First-principles data

With r2SCAN, we obtain for NdPt2AlSi (103) in P4/nmm, No. 129 a r²SCAN ΔE_ads(H) of -0.70 eV, a r2SCAN-calculated adsorption energy E_ads for OOH of 1.643 eV and a difference in adsorption energy (H minus OOH) at the r2SCAN level of -2.34 eV.
Calculations on the (100) surface plane of magnesioferrite (magnesium ferrite) with r2SCAN yield a r²SCAN ΔE_ads(H) of -0.67 eV.
Calculations on ZrTaSi (001) in I4/mmm, No. 139 (slab: large) with r2SCAN yield a r²SCAN ΔE_ads(H) of -0.50 eV, a r2SCAN-calculated adsorption energy E_ads for OH of -1.714 eV and a difference in adsorption energy (H minus OH) at the r2SCAN level of 1.21 eV.
Calculations on Mn11Sn8 (100) in Pnma, No. 62 with r2SCAN yield a r²SCAN ΔE_ads(H) of -0.70 eV, a r²SCAN ΔE_ads(Cl) of -2.19 eV and a r²SCAN adsorption energy difference ΔE_H* − ΔE_Cl* of 1.49 eV.
With r2SCAN, we obtain for the (102) surface of WGe2 in Pnma a r²SCAN ΔE_ads(H) of -0.43 eV, a r2SCAN-calculated adsorption energy E_ads for OH of -0.819 eV and a difference in adsorption energy (H minus OH) at the r2SCAN level of 0.39 eV.
With r2SCAN, we obtain for Th4Pd15Tl (311) in P4/m, No. 83 (slab: large) a r²SCAN ΔE_ads(H) of -0.698 eV, a r2SCAN-calculated adsorption energy E_ads for CO of -1.66 eV and a difference in adsorption energy (H minus CO) at the r2SCAN level of 0.96 eV.
Calculations on 6H-barium ruthenate (10-10) with r2SCAN yield a r²SCAN ΔE_ads(H) of -1.023 eV, a r2SCAN-calculated adsorption energy E_ads for CO of -2.02 eV and a difference in adsorption energy (H minus CO) at the r2SCAN level of 1.00 eV.
Calculations on the (201) surface of Gd2Pd2In in P4/mbm with r2SCAN yield a r²SCAN ΔE_ads(H) of -0.52 eV, a r2SCAN-calculated adsorption energy E_ads for CO of -1.243 eV and a difference in adsorption energy (H minus CO) at the r2SCAN level of 0.72 eV.